{"compound": "PdAu₃Ga₆", "space_group": "P3m1", "system": "at 12 GPa", "method": "r²SCAN", "volumetric change [%]": -8.975}
{"compound": "Fe3Ni5", "space_group": "Cmmm", "method": "EAM (force field)", "lowest zone-center optical phonon frequency (negative if imaginary) [cm^-1]": 112.8}